Computed values

Ga<sub>2</sub>Pt<sub>2</sub>Pd<sub>3</sub> (C2/m, monoclinic)
functional: r2SCAN
electrons per atom (filled shells, Pd 4d): 9.3
band centre from the Fermi level (filled shells, Pd 4d): -2.92 eV
electrons per atom (filled shells, Pt 5d): 9.0
band centre from the Fermi level (filled shells, Pt 5d): -3.23 eV
electrons per atom (filled shells, Ga 4s): 1.1
band centre from the Fermi level (filled shells, Ga 4s): -7.44 eV

Ag<sub>3</sub>SrO<sub>4</sub> (Pm-3n, cubic)
functional: r2SCAN
nearest neighbours (Ag–O): 2.14 Å
nearest neighbours (Sr–O): 2.62 Å

AmFeCaNaO<sub>6</sub> (F-43m, cubic)
functional: r²SCAN+U
sizes of spin moments (with spin-orbit coupling, Fe): 3.78 μB
sizes of spin moments (with spin-orbit coupling, Am): 3.23 μB
net spin moment (with spin-orbit coupling): 7.84 μB per formula unit

Ga<sub>3</sub>RhCo<sub>2</sub>Hf<sub>3</sub> (P-62m, hexagonal)
functional: r2SCAN
mean Bader basin volume (Hf): 13.8 Å³
mean Bader basin volume (Co): 16.9 Å³
mean Bader basin volume (Rh): 18.9 Å³
mean Bader basin volume (Ga): 15.5 Å³

Mn<sub>2</sub>Ba<sub>3</sub>Ge<sub>4</sub>O<sub>14</sub> (C2, monoclinic)
functional: r²SCAN+U
hole mass (along b): 2.0 m_e

TaScRa<sub>2</sub>O<sub>6</sub> (Fm-3m, cubic)
functional: r²SCAN shifted to the HSE06 gap
onset of direct absorption at 10 per μm: 5.21 eV
direct absorption at 589 nm: 0.00 per μm
efficiency of an ideal solar cell 0.5 μm thick by direct absorption: 0.0 %

AlPtCu<sub>2</sub> (I-4m2, tetragonal)
functional: r2SCAN
interband ε2 (3 eV): 8.3
interband ε2 (5 eV): 6.1

AuCu3-type Sn<sub>3</sub>U
functional: r2SCAN
interband ε2 (0.5 eV): 100
interband ε2 (0.75 eV): 51
interband ε2 (1 eV): 44
interband ε2 (1.25 eV): 39
interband ε2 (1.5 eV): 34
interband ε2 (2 eV): 25

RhV<sub>2</sub>Ge (P2<sub>1</sub>/m, monoclinic)
functional: r2SCAN
formation energy: -0.4 eV per atom

usovite-type Fe<sub>2</sub>MnCaBa<sub>2</sub>F<sub>14</sub>
functional: r²SCAN+U
mean Bader charge (Ba): 1.77 e
mean Bader charge (Ca): 1.70 e
mean Bader charge (Mn): 1.68 e
mean Bader charge (Fe): 2.12 e
mean Bader charge (F): -0.80 e

RbAgNdCl5 (C2/c)
functional: r²SCAN+rVV10 shifted to the HSE06 gap
refractive index at long wavelengths: 1.72
electronic permittivity: 2.95
refractive index at 589 nm: 1.75
birefringence at long wavelengths: 0.036
birefringence at 589 nm: 0.042
Abbe number: 34

Co<sub>2</sub>Ta<sub>4</sub>C (Fd-3m, cubic)
functional: r2SCAN
nearest neighbours (Ta–C): 2.17 Å
nearest neighbours (Ta–Co): 2.51 Å